Calculated properties

Calculations on Au2ClBr (Amm2) with DFT-LDA yield a N(E) within ~0.2 eV of EF of 0.211 states/eV per atom and an average Fermi velocity of 3.682 10⁵ m/s.
With rigid-ion Morse (force field), we obtain for cubic Zn4SnSiO8 (F-43m, No. 216) a B0 of 154 GPa.
Calculations on LiPb2ReO6 (Fm-3m) with GGA-PBEsol yield a ΔEf of -1.6 eV per atom.
Calculations on an isolated sheet of HfTaSe2Te2 with PET-OMat-S (machine-learned potential) yield a ΔEf of -0.8 eV per atom.
With DFT-LDA, we obtain for ScTaO4 (Cmc21) (remark: doubtful) a CBM effective mass of 2.12 m₀.
With GGA-PBEsol, we obtain for wurtzite GaAs (P6_3mc, No. 186) an arithmetic mean of the Voigt and Reuss shear moduli of 42.80 GPa, an isotropic Young's modulus in the Voigt–Reuss–Hill (VRH) scheme of 106.6 GPa, a c11 of 132.7 GPa, a c12 of 45.17 GPa and a c13 of 29.04 GPa. Experiment gives GaAs (F-43m) a shear modulus of 46.6 GPa. Experiment gives GaAs (zincblende, F-43m) a Young's modulus of 120 GPa.
Calculations on tetragonal Pb3Cd3S2Se4 (P4mm, No. 99) (biaxial ε∥ = +0.8%, (110) plane) with r2SCAN meta-GGA yield an average volume per atom of 26 Å3/atom.
With Stillinger-Weber (force field), we obtain for tetragonal ZnHgS2 (P-4m2, No. 115) (under uniaxial strain of -0.75% in the [100] direction) an average volume per atom of 22 Å3/atom.